With PBEsol, we obtain for Ga4Al4As7Sb (space group Pm, monoclinic) an a-axis lattice constant of 7.016 Å, a unit cell dimension b of 4.057 Å, a length of lattice vector c of 13.43 Å, a crystallographic density D_x of 4.559 g/cm^3, a mean nearest-neighbor separation of 2.464 Å and an angle β between the conventional lattice vectors a and c of 100.1 °. With optB86b-vdW, we obtain for a two-dimensional crystal of ZrSn2S6 an ionisation energy of 6.70 eV. Calculations on SiO2 (space group Pccn, orthorhombic) ((100)-plane biaxial strain: +1%) with r²SCAN yield an energy relative to the unstrained structure of 1.603 meV atom⁻¹ and a ⟨σ_∥⟩ (tension positive) of 2.123 GPa. Calculations on WVS4 (space group P-3m1, trigonal) with PBE+D3(BJ) yield an electronic DOS in a window of about ±0.4 eV centered on the Fermi energy of 0.264 states/eV per atom, an electron spin polarization in an energy window around E_F of -19.03 % and a maximum local spin moment of 0.713 Bohr magnetons.